First-principles data

wurtzite GaN (space group P63mc); HSE06; calculated lowest direct bandgap 3.425 eV; vs expt.: band gap = 3.4 eV (wurtzite, at Γ)